DFT results

[AM05] NaLiI6O16 [#81]: electron effective mass = 1.03 m₀